DFT results

r²SCAN on HSE06 geometries gives Ti on Hf's site in HfO2 in Pca21 (charge +1, spin 1/2, about C1 symmetry, nucleus: O with 3 Hf at 2.02 to 2.19 Å, 5.06 Å from the atom with the most spin) (remark: a lower, rearranged state exists; the electron may be partly the host's own) an oxygen-17 quadrupole coupling constant (QCC) of 1.70 MHz and an integrated spin magnetization in the atom's Voronoi volume of 0.022 electrons. r²SCAN on HSE06 geometries gives La on Zr's site next to interstitial H in monoclinic ZrO2 in P21/c (charge +1, spin 1/2, about C1 symmetry, nucleus: O with 1 O at 2.10 Å and 4 Zr at 2.22 to 2.45 Å, 2.1 Å from the atom with the most spin) (remark: a lower, rearranged state exists) an oxygen-17 quadrupole coupling constant (QCC) of -6.59 MHz and an integrated spin magnetization in the atom's Voronoi volume of 0.427 electrons.